Computed values

[RPBE//rev-vdW-DF2] SiICH3 adsorbed on the (10-12) facet of TaSi2 with Si as the terminating layer (remark: the same calculation in rev-vdW-DF2 missed its lab check; some starts fell apart, so it may be short-lived): formation energy (against CH4(g), SiH4(g), HI(g) and H2(g)) = -0.29 eV
[PBEsol on r²SCAN geometries] W [Pm-3n], Ru migration by the interstitial mechanism (remark: not checked against measurements): solution energy at the highest saddle (against bulk Ru) = 7.37 eV
[DD-PBE0] low-density a-InGaZnO4 containing one V_O, ρ = 5.24 g cm⁻³, 168-atom cell, configuration 2 (remark: a learned potential made the glass; not checked against measurements): transition level below conduction band (+2/0, between each charge's most stable site) = 0.58 eV
[r2SCAN] peroxide-type STH defect (q = +2) in a-InGaZnO (In/Ga/Zn = 2/1/3), on atoms within a few Å of an O site at the top of the valence band, originally bonded to Zn at 1.93 Å, Zn at 1.95 Å, Zn at 2.00 Å, In at 2.52 Å, Fermi level at the conduction band minimum, against the perfect film (remark: a learned potential made the glass; not checked against measurements, and a related check on crystals missed; one site in one model; the holes would rather be in the valence band): formation energy (charge +2) = 2.50 eV
[r²SCAN+rVV10] amorphous SiO2 with 4.1 OH per nm², etch step (*O)2SiF2 + HCl(g) → (*O)SiClF2 + *OH (HCl breaking the Si-O back bond; once the site has reacted with 1 HF), at a site where one Si atom starts bonded to F at 1.57, F at 1.57, O at 1.61, O at 1.61 Å, 1.45 nm² cell (remark: this method missed its lab check on barriers; one patch of a glass that a learned potential made; one site of one small amorphous model; the surface is metastable, as it has a lower form): activation barrier (from the adsorbed state) = 1.36 eV, transition-state energy (relative to the separated reactants) = 0.84 eV, reverse barrier = 0.87 eV
[r²SCAN+rVV10 on rescaled rev-vdW-DF2 geometries] one C atom replacing one Si atom 4.5 Å under the Si-terminated (111) face of CoSi2 (remark: the same calculation in rev-vdW-DF2 missed its lab check on pure metals; the thin clean slab is slightly more stable with its upper planes slid; a whole plane shifted sideways, so it may depend on the slab's size; in this small cell a structure with slid planes lies lower; reference state: a whole plane shifted sideways, so it may depend on the slab's size): segregation energy (from the like site 6.1 Å deep, negative if this site is favored) = -0.12 eV
[rev-vdW-DF2] TiCp adsorbed on Al-terminated Al3Ti(110): shortest bond from adsorbate Ti to surface Al = 2.65 Å, longest Ti-C bond length within the adsorbate = 2.38 Å, longest C-C bond length within the adsorbate = 1.43 Å
[PBE0-D3(BJ)] gaseous AsH3: dipole moment = 0.23 D, HOMO energy = -7.91 eV, calculated HOMO-LUMO gap = 7.56 eV, zero-point energy = 57.3 kJ/mol, standard entropy at 298 K = 223 J/(mol K), harmonic wavenumber of the strongest infrared band = 2213 cm-1
[a collision-limit estimate on r²SCAN-D4//PBE0-D3(BJ)] gas-phase reaction Mo(nPr)Cl5 → MoCl5 + nPr (remark: not checked against measurements; at the collision or kT/h limit): log10 of an upper bound on the high-pressure rate constant in s⁻¹ (200 °C) = 13.0, log10 of an upper bound on the high-pressure rate constant in s⁻¹ (300 °C) = 13.1
[r2SCAN] P63mc phase of ZnO incorporating 1.2×10²¹ Se atoms per cm³ in place of 2.78% of its O atoms, periodic charge-neutral doping, pristine r2SCAN lattice constants, SOC not included (remark: not checked against measurements): shift of the conduction band edge on doping (aligned at the host's cores) = 0.092 eV, spectral weight kept by the conduction band edge = 97 %, share of the conduction band edge on Se = 1.3 %
[DD-r²SCAN] monoclinic HfO2 [P21/c], Sn on Hf's site next to a vacancy of O, on the O site with 3 Hf neighbours at a mean 2.08 Å, net spin 0 μB at charge +2 and 1 μB at charge +1, in a metastable form at charge +2 (remark: one charge is never the lowest (negative U); the host also self-traps holes; such values missed their lab check): emission width at 0 K (hole capture at charge +1) = 0.55 eV
[RPBE] the Σ59 (553)[1-10] symmetric tilt grain boundary in fcc Cu (remark: the same calculation in r2SCAN missed its lab check): grain boundary energy = 0.710 J/m²
[r2SCAN] gadolinium-doped ZrO2 in the polar Pca2_1 phase, Gd on 6.25% of cation sites with compensating V_O on 1.56% of O sites, (111) epitaxial film, biaxial strain of -1%, alloy modelled by one Zr30Gd2O63 SQS, spatially uniform switching where the spacer layers turn polar and the polar layers turn into spacers (remark: not checked against measurements): switching barrier = 21.4 meV per formula unit, energy of the reversed state relative to the start, with the dopants left in place = 8.6 meV per formula unit, spontaneous polarization (half the charge switched along c) = 47.8 μC/cm²
[LC-ωPBE-D3(BJ)/SMD//B3LYP-D4 with no outer waters] [Ni(H2O)6]²⁺(aq) + N2H4(aq) ⇌ [Ni(N2H4)(H2O)5]²⁺(aq) + H2O, ligand, in any protonation state: hydrazine (remark: the same calculation in ωB97M-V/SMD missed its lab check; the method's mean absolute error on like measurements is 8.8 log units): log10 of the binding constant at 25 °C = 7.1
[HISS] Ga DB backed by three N atoms near the Al0.25Ga0.75N(0001)/Al2O3 interface, 0.9 Å into the Al0.25Ga0.75N from interface 1, the Ga face, (0001), of Al0.25Ga0.75N against Al2O3, total charge 0, reaction: Ga-H + H′2 → Ga-H′ + HH′ (remark: one path at one site in one model; not checked against measurements): energy of the initial state relative to the neutral passivated site alone and H2 in the gas = 0.89 eV, energy of the transition state relative to the neutral passivated site alone and H2 in the gas = 2.14 eV, energy of the final state relative to the neutral passivated site alone and H2 in the gas = 0.54 eV
[PBEsol on HSE06 geometries] β-Si3N4 [P63/m, No. 176], carbon-vacancy pair (C_Si–Vac_N), charge -2, spin 1/2, on the N site with 3 Si at a mean 1.74 Å, about C1 symmetry, nucleus: Si with 4 N at 1.73 to 1.76 Å, 2.9 Å from the atom with the most spin: net spin on the atom (in its Voronoi cell) = 0.019 electrons
[LDA] Ti-doped antipolar orthorhombic Pbca ZrO2 with 6.25% of the cation sites occupied by Ti, in-plane cell vectors of the polar phase's (001) plane scaled by +3% biaxial strain, own orientation of lowest energy, one special quasi-random Zr30Ti2O64 cell (remark: not checked against measurements): shortest edge of the pseudocubic cell = 4.837 Å, middle edge of the pseudocubic cell = 5.145 Å, longest edge of the pseudocubic cell = 5.357 Å
[transition-state theory with Eckart tunneling on ωB97M-V//ωB97X-D3(BJ)] gas-phase reaction MoO2Br2 + SiH3OSiOSiH3 → MoO2(SiBr(OSiH3)2)Br, second reactant: a molecular model of a twofold Si, which is a silylene; surface modeled: silica (remark: not checked against measurements; in ωB97M-V at 300 °C it's limited by collisions, so only an upper bound; overstated, as the saddle lies below the reactants): log10 of the reaction probability per collision (100 °C, high-pressure limit) = 0.0, log10 of the reaction probability per collision (200 °C, high-pressure limit) = 0.0, log10 of the reaction probability per collision (300 °C, high-pressure limit) = 0.0, log10 of the reaction probability per collision (400 °C, high-pressure limit) = 0.0
[r2SCAN] wurtzite-type GaN, (0001) film, +1% epitaxial strain (remark: the same calculation in r2SCAN+rVV10 missed its lab check): optical permittivity perpendicular to c = 5.46, optical permittivity along c = 5.54
[B2GP-PLYP-D3(BJ)//ωB97X-D3(BJ)] dissociative electron capture by gaseous TaOCl3 to give TaCl3 + O⁻ (remark: not checked against measurements; a ground state's spin is unsure): thermochemical threshold energy at 0 K = 6.95 eV
[r²SCAN + defect scattering theory] IrAl [No. 221], Al-site Cl (remark: not checked against measurements; may not be converged with the cell's size; spin-orbit coupling would change it): residual resistivity in the dilute limit = 21.0 μΩ cm per at.%
[harmonic transition-state theory on optB88-vdW//rev-vdW-DF2] elementary step CH2CCH* → CH2C* + CH* on Al3Sc(111) with mixed Al/Sc termination (remark: the same calculation in rev-vdW-DF2 missed its lab check on barriers): log10 of the forward rate constant in s⁻¹ (200 °C) = 4.4, log10 of the forward rate constant in s⁻¹ (300 °C) = 6.0, log10 of the forward rate constant in s⁻¹ (400 °C) = 7.1, log10 of the backward rate constant in s⁻¹ (300 °C, per site at unit coverages) = 6.4
[scalar-relativistic Hartree-Fock] an isolated pair of neutral Si and Ta atoms, lowest electronic state found, head-on collision, by centre-of-mass energy (remark: not checked against measurements; lacks spin-orbit coupling, which matters here): distance of closest approach (at 1 eV) = 1.940 Å, distance of closest approach (at 3 eV) = 1.804 Å, distance of closest approach (at 10 eV) = 1.578 Å, distance of closest approach (at 30 eV) = 1.326 Å, distance of closest approach (at 100 eV) = 1.045 Å
[PBEsol] Gd-doped wurtzite AlN with Gd on 33.3% of cation sites, (0001)-oriented film at +3% biaxial strain, single Al32Gd16N48 special quasirandom structure (remark: not checked against measurements): lattice constant a = 3.455 Å, lattice constant c = 5.056 Å